Simulation summary

Crystal; Space group; Functional; Theoretical band gap [eV]
zirconium(IV) telluride; Pa-3; r2SCAN meta-GGA; 0.00